Formula; Symmetry; System; Functional; Remark; Energy of cleavage [J/m²]
zirconium(IV) sulfide; #164; 2D form, 3 ML; PBE+D3(BJ); -; 0.43
skippenite (Bi2Se2Te); #166; 2D form, 3 ML; PBE+D3(BJ); -; 0.43
MoSSe; Cm; sheet, 1 layer; PBE+D3(BJ); -; 0.53
Bi2Sb2SeTe5; #12; 2D form, 2 ML; SevenNet-0+D3(BJ) (machine-learned potential); -; 0.40
B2Hg3O6; #167; 2D form, layer number N = 1; DFT (LDA); -; 0.82
IPZn2; #160; 2D form, 3 ML; SevenNet-l3i5+D3(BJ) (machine-learned potential); -; 0.44
Nb3Se2S4; P1; sheet, 1 layer; PBE+D3(BJ); -; 0.55
indium(III) phosphide; #129; 2D form, 4 ML; LDA (VWN); doubtful: it includes the strain energy of another functional's geometry; 0.65
GST124; #160; 2D form, 2 ML; DFT (LDA); -; 0.36
iron(II) chloride; #166; 2D form, 2 ML; rev-vdW-DF2; -; 0.24
2H-SnS2; P-3m1; sheet, 3 layers; PBE+D3(BJ); -; 0.33
S2Se4Sn3; #8; 2D form, 2 ML; PBE+D3(BJ); -; 0.36
AuBr; P42/ncm; sheet, 2 layers; PBE+D3(BJ); -; 0.31
MoSeTe; P21/m; sheet, 2 layers; PBE+D3(BJ); -; 0.50
CdCl4Sn; #12; 2D form, layer number N = 1; rev-vdW-DF2; -; 0.19
niobium diselenide; #194; 2D form, 2 ML; PBE+D3(BJ); -; 0.59
NbTe4W; #8; 2D form, 4 ML; PBE+D3(BJ); -; 0.68
Hf4SSe4Te3; #156; 2D form, layer number N = 1; PBE+D3(BJ); -; 0.43
1T-platinum diselenide; #164; 2D form, 3 ML; PBE+D3(BJ); -; 0.72
PtSe2Te2Ti; #156; 2D form, 2 ML; PBE+D3(BJ); -; 0.62
SbScSeTe2; #160; 2D form, layer number N = 1; PBE+D3(BJ); -; 0.60
Sb8Se5STe6; P1; sheet, 1 layer; PBE+D3(BJ); doubtful; 0.40
O4Pb3Sn; #107; 2D form, 2 ML; rev-vdW-DF2; -; 0.36
boron nitride; #187; 2D form, 3 ML; rev-vdW-DF2; -; 0.38